We ran LAK on r2SCAN geometries on an In atom (neighbours O at 2.05, 2.08, 2.11, 2.24 and 2.26 Å; nearest metal In at 2.99 Å; 4.43 Å from the defect) at an O vacancy holding one H (charge 0; as H on metal; the missing O was bonded to 2 In and 2 Zn; nearest metals In at 1.8 Å, In at 2.2 Å, Zn at 2.3 Å, Zn at 2.5 Å and Ga at 4.0 Å) in low-density amorphous InGaZnO$_4$ (5.24 g/cm³) (remark: not checked against measurements; a learned potential made the glass; the isotropic part lacks core polarization; this form is never the stable one in HSE06) and found that its a$_{iso}$(¹¹⁵In) is 57.2 MHz, its ¹¹⁵In hyperfine coupling tensor principal component (smallest in magnitude) is 54.8 MHz, its A$_{mid}$(¹¹⁵In) (hyperfine principal value of intermediate magnitude) is 55.3 MHz and its ¹¹⁵In A-tensor principal value (largest by absolute value) is 61.7 MHz.